DFT results

| formula | symmetry | functional | remark | bulk elastic modulus [GPa] |
|---|---|---|---|---|
| B12P6As3BiSb2 | Pm | PET-OMAD-S (machine-learned potential) | - | 136 |
| Co2TiHfSb2 | R3m | MACE-MPA-0 (machine-learned potential) | - | 152 |
| Ti2N2O | Cmc21 | GGA-PBEsol | - | 102 |
| Sn2GeSi | R3m | PET-MAD-S 1.6 (machine-learned potential) | - | 54 |
| Sn2Zr2SrBa3O12 | I4mm | rigid-ion Morse (force field) | - | 167 |
| SnPbI4 | R-3m | DFT-LDA | - | 17 |
| MnNiTiO4 | Imma | rigid-ion Morse (force field) | not the ground state | 151 |
| Ga5InSe6 | Cm | PET-OMat-S+D3(BJ) (machine-learned potential) | - | 30 |
| Cd2Pb3S3Te2 | R3m | PET-OMAD-S (machine-learned potential) | - | 56 |
| In5Ta2Hf4 | C2/c | SevenNet-0 (machine-learned potential) | - | 116 |
| Co3Al2Fe | P-3m1 | EAM (force field) | - | 162 |
| In2SbAs | P-4m2 | GGA-PBE | - | 42 |
| GeSi3 | C2/m | GFN1-xTB (tight binding) | - | 81 |
| Co2FeMn | Imm2 | MACE-MPA-0 (machine-learned potential) | - | 143 |
| CdPdO2 | Pmna | GGA-PBEsol | - | 140 |
| CdK4AsP | R3m | PET-OMat-S (machine-learned potential) | - | 15 |
| Ag3Au3In2 | Pmm2 | PET-OMat-S (machine-learned potential) | doubtful: it relaxed to a cell whose proportions differ from the given one's by over 8% | 79 |
| CuCoGeSi | Pmc21 | PET-OMat-S (machine-learned potential) | - | 134 |
| Zn5S2Se2Te | R3m | MACE-MPA-0 (machine-learned potential) | - | 54 |
| HgCdTe2 | Cm | SevenNet-0+D3(BJ) (machine-learned potential) | - | 40 |
| NbTaAsP | Imm2 | PET-OMat-S (machine-learned potential) | - | 182 |
| WTiAgNaO6 | R3 | GGA-PBE | - | 115 |
| AlIn3Cd2O8 | R-3m | MACE-MPA-0 (machine-learned potential) | - | 133 |
| Ga2InSc2YN6 | Cm | PET-OMat-S (machine-learned potential) | - | 151 |